Calculations on the (10-10) surface of Ti3Mn3SiAs2 in P-62m (ending in Ti over As) with DFT-r2SCAN yield a mean tensile surface stress (τ11 + τ22)/2 of 1.0 N/m.

Calculations on the (100) surface of UTcC₂ in Pnma (UTc-terminated, with C beneath) with DFT-r2SCAN yield a mean tensile surface stress (τ11 + τ22)/2 of 0.4 N/m.

With r²SCAN+U+rVV10, we obtain for the (100) surface of K₂Co(CO₃)₂·4H₂O in P2₁/c (H-terminated, with O beneath) a mean tensile surface stress (τ11 + τ22)/2 of 0.0 N/m.

Calculations on the (010) surface of SrMg₁₁Ag in C2/m (terminated by a half-occupied layer of Mg, with 2 Mg and 2 Mg beneath) with DFT-r2SCAN yield a mean tensile surface stress (τ11 + τ22)/2 of 0.3 N/m.

Calculations on the (100) surface of SrAuSn₂ in Cmcm (SrAuSn₂-terminated, with SrAuSn₂ beneath) with DFT-r2SCAN yield a mean tensile surface stress (τ11 + τ22)/2 of 0.6 N/m.

Calculations on the (10-14) surface of SrZrAs₂ in R-3m (As-terminated, with SrZr beneath) with r²SCAN+rVV10 yield a mean tensile surface stress (τ11 + τ22)/2 of 1.0 N/m.

Calculations on the (100) surface of AgSnO(AsO₄) in C2/c (O-terminated, with O and AgSnOAs beneath) with DFT-r2SCAN yield a mean tensile surface stress (τ11 + τ22)/2 of 1.7 N/m.

With DFT-r2SCAN, we obtain for the (010) surface of MgGa2F6 in C2/c (ending in 2 F over 2 F and Mg) a mean tensile surface stress (τ11 + τ22)/2 of -0.3 N/m.